DFT results

monoclinic Ga2O3, Ge_Ga defect, q = +1 defects at 1x10^20 cm^-3 on fourfold (tetrahedral) Ga sites, ignoring scattering from mobile carriers; HSE06 (partly with r²SCAN force constants) + T-matrix and Boltzmann transport (remark: the same calculation in r2SCAN missed its lab check on dopants that give free carriers; the defect's scattering is probably a little low; the longest shear waves are probably too slow); average inverse relaxation time for phonon-defect scattering at 1 THz (force-constant change ΔK only): 0.030 ns⁻¹
Al (Fm-3m), Ti-N pair (Ti on Al's site and interstitial N), 108-site supercell; RPBE on rescaled r²SCAN geometries (remark: not checked against measurements; takes r2SCAN's k-mesh correction, which is too large for this functional; the interaction reaches far, so further shells and periodic images may matter); E_b of the most stable configuration found (E_b > 0 for attraction): 0.134 eV
SiH3Cl(a) → SiH2Cl(a) + H(a) on NiSi(111)-Ni/Si; r²SCAN+rVV10//rev-vdW-DF2 (remark: not checked against measurements); reaction energy at infinite separation of the adsorbed species: -1.47 eV
amorphous InGaZnO_x (In/Ga/Zn molar ratio 10/1/1), O atom (neighbours In at 2.08 Å (which has 5 O), In at 2.11 Å (6 O), In at 2.16 Å (6 O)), pristine, quenched model 2; LAK ΔSCF on r²SCAN geometries (remark: not checked against measurements; a learned potential made the glass); XPS chemical shift ΔE_b of the O 1s level relative to its mean in the defect-free film: -0.66 eV
Fe(CO)(NO) + NO dissociation channel of the isolated Fe(CO)(NO)2 molecule; ωB97M-V//ωB97X-D3(BJ) (remark: not checked against measurements; spin-contaminated); bond strength (BDE, 0 K): 1.82 eV
neutral Zn atom interacting with a neutral Lu atom in vacuum, lowest state found, referenced to the free atoms; scalar-relativistic PBE0 (remark: not checked against measurements); interaction energy at a separation of 0.8 Å: 419.1 eV; interaction energy at a separation of 0.9 Å: 249.8 eV; interaction energy at a separation of 1 Å: 154.8 eV; interaction energy at a separation of 1.1 Å: 98.16 eV; interaction energy at a separation of 1.2 Å: 63.03 eV; interaction energy at a separation of 1.3 Å: 41.12 eV
wurtzite AlN with Li on 4.17% of the cation sites and Ti on 8.33% of the cation sites, stress-free, one quasi-random Al42Ti4Li2N48 cell, single domain; r²SCAN (remark: not checked against measurements); stiffness coefficient C11: 366 GPa; stiffness coefficient C12: 133 GPa; stiffness coefficient C13: 111 GPa; stiffness coefficient C33: 326 GPa; stiffness coefficient C44: 112 GPa
neutral Cl atom interacting with a neutral Ni atom in vacuum, lowest state found, referenced to the free atoms; scalar-relativistic ωB97M-V (remark: not checked against measurements); interaction energy at a separation of 0.2 Å: 9026.8 eV; interaction energy at a separation of 0.25 Å: 5637.7 eV; interaction energy at a separation of 0.3 Å: 3667.3 eV; interaction energy at a separation of 0.35 Å: 2454.6 eV; interaction energy at a separation of 0.4 Å: 1703.2 eV; interaction energy at a separation of 0.45 Å: 1226.1 eV